amorphous ternary oxide containing indium and zinc in a mole ratio of 2 to 1, In atom (neighbours O at 2.08, 2.11, 2.19, 2.20, 2.34 and 2.35 Å; nearest metal In at 3.12 Å; 6.65 Å from the defect) at an O vacancy holding one H (charge 0; as H on metal; the missing O was bonded to 4 In; nearest metals In at 2.0 Å, In at 2.2 Å, In at 2.2 Å, In at 2.7 Å and Zn at 3.6 Å) by HSE06 on r2SCAN geometries (remark: a learned potential made the glass; it may ionize in a larger cell; this form is never the stable one in HSE06) → s-projected atomic spin population (PAW sphere) 0.003 electrons, spin-up minus spin-down p occupancy of the atom's PAW sphere 0.001 electrons, l = 2 spin population in the atom's PAW augmentation sphere 0.001 electrons
hafnon (hafnium silicate), vacancy–H defect pair (V_{O}–H_{i}), charge -3, C1 symmetry, local vibrational mode: the 2nd highest of 2 by DFT (r2SCAN) → proportion of the vibrational mode's kinetic energy localised on the hydrogen of the defect 0.98, polar angle θ of the displacement relative to c (defect H) 66 degrees
gas-phase reaction HfI4 + SiF(OSiH3)3 → HfFI3 + SiI(OSiH3)3, second reactant: a molecular model of a fluoride; surface modeled: silica by r2SCAN-D4//ωB97X-D3(BJ) (remark: not checked against measurements) → reaction enthalpy ΔH_r (298 K) 33.8 kJ mol⁻¹
dried non-crystalline SiO2 with strained, surface-exposed Si and free OH at an areal density of 1.4 nm⁻², N atom (bonded to 2 H and N) of intact adsorbed N2H4, coverage 0.69 × 10¹⁴ cm⁻² by HSE06 ΔSCF on r2SCAN+rVV10 geometries (remark: its lab check passed, but had no case like this; one small patch, and a learned potential made the glass; the surface is metastable, as it has a lower form) → nitrogen 1s ionisation energy referred to the adsorbate-free surface's vacuum level after calibration against a single measured line 407.13 eV
cyclo[C(CH2CH3)CH2CH2CH2CH2] adsorbed on Ni-terminated δ-Ni2Si(100) (axes b < a < c) by r2SCAN+rVV10//rev-vdW-DF2 (remark: the same calculation in rev-vdW-DF2 missed its lab check) → formation energy (reference species: CH4(g), H2(g)) 4.82 eV
cubic Ir (iridium) (space group Fm-3m), I interstitial (I_{i}), P_HI = P_H2 = 1 bar, solid solution only, compounds not considered by r2SCAN+rVV10 on rescaled r2SCAN geometries (remark: not checked against measurements; the small cell strains the interstitial, raising its energy) → log10 of the iodine solubility (atoms per host atom) at 100 °C -179.6, log10 of the iodine solubility (atoms per host atom) at 400 °C -102.3, log10 of the iodine solubility (atoms per host atom) at 800 °C -66.3
N on O's site in amorphous InGaZnO4 (cooled at 3 K/ps), at an O site originally bonded to Ga at 1.82 Å, Zn at 1.91 Å, In at 2.07 Å by hybrid DFT (HSE06) (remark: a learned potential made the glass; not checked against measurements, and a related check on crystals missed; one site in one model) → charge-state transition level (+1/−1) referenced to the VBM 1.96 eV
cubic Al3Sc (scandium trialuminide) (space group Pm-3m), He interstitial (He_{i}), lowest-energy site, He coordinated by 6 Al by DFT (r2SCAN) → closest He-Al contact 2.21 angstrom, He offset from the nearest ideal Al position 2.04 angstrom
LiPtIn2 (space group Fm-3m), r2SCAN structure by r2SCAN with spin–orbit coupling + Boltzmann transport with a constant relaxation time (remark: the same calculation in r2SCAN missed its lab check on Hall coefficients for a constant mean free path) → ordinary R_H at 295 K (low-field limit, negative if electron-like) 2.10 ×10⁻¹⁰ m³/C
an adlayer of acac on Al/Co-terminated CoAl(110), 0.91 nm² cell, acac: acetylacetonate by optB88-vdW//rev-vdW-DF2 (remark: not checked against measurements; a forced packing, past saturation) → adlayer energy of formation normalized per adsorbate, 4.4 adsorbates per nm², reference gases CH4, H2O and H2 4.35 eV
product complex of the gas-phase reaction Al(CH3CH(CH3)O)(CH3)2 + SiH3OH → Al(OSiH3)(CH3)2 + CH3CH(CH3)OH, singlet; second reactant: a molecular model of a lone silanol, in its smallest model; surface modeled: silica by ωB97X-D3(BJ) → Al–O separation for the bond that undergoes scission in the reaction 1.98 angstrom, Al-O Mayer bond order (bond broken by the reaction) 0.47, H–O separation for the bond that undergoes scission in the reaction 2.34 angstrom, H-O Mayer bond order (bond broken by the reaction) 0.02, Al–O separation for the bond created by the reaction 1.75 angstrom, Al–O Mayer BO (bond made in the reaction) 0.94
wurtzite AlN co-doped with Be (12.5% of cation sites) and Hf (12.5% of cation sites), stress-free, Al36Be6Hf6N48 SQS supercell, one configuration by r2SCAN+rVV10 → mean Born effective charge of aluminum at right angles to the c axis 2.59 e, mean BEC of Al along c 2.77 e, mean Born effective charge of hafnium at right angles to the c axis 3.54 e, mean BEC of Hf along c 4.20 e, mean Born effective charge of beryllium at right angles to the c axis 1.82 e, mean BEC of Be along c 1.85 e
Mg-for-Al and O-for-N co-substitution pair at the (21-30) 180° domain wall of wurtzite-structure AlN, IDB* wall with one kink per 2.5 unit cells, moving by kink propagation, q = 0, defect sites (0.333, 0.667, 0) and (0.333, 0.667, -0.5) in the non-polar parent cell, wall area per defect 82 Å² by HSE06 on r2SCAN+rVV10 geometries (remark: not checked against measurements) → easier-direction activation barrier for a domain-wall step across the defect 0.521 eV, ΔE‡ of the domain-wall step through the defect, harder direction 0.808 eV, overall barrier to wall passage through the defect, lower-barrier direction 1.216 eV, highest overall energy barrier for domain-wall motion past the defect in the harder direction 1.612 eV, clean-wall barrier for an equal wall area 1.011 eV
one Zn atom on free-standing pristine monolayer GaS by RPBE on r2SCAN+rVV10 geometries (remark: the same calculation in r2SCAN+rVV10 missed its lab check) → binding energy at the global-minimum site with respect to the free atom, positive if bound -0.09 eV, E_TS (through-sheet penetration, free atom = 0) 2.65 eV
vacant O site in amorphous In–Ga–Zn oxide (In:Ga:Zn = 3:1:2), realization no. 2 of the 168-atom cell by hybrid DFT (HSE06) (remark: a learned potential made the glass; not checked against measurements) → long-range E_m from the lowest-energy site in the +2 charge state 1.44 eV
the gas-phase dissociative electron attachment e⁻ + Ni(OH)(Me-amd) → Ni(Me-amd) + OH⁻, Me-amd: N,N'-dimethylacetamidinato by r2SCAN-D4//ωB97X-D3(BJ) (remark: not checked against measurements) → thermochemical threshold E_th(0 K) 2.50 eV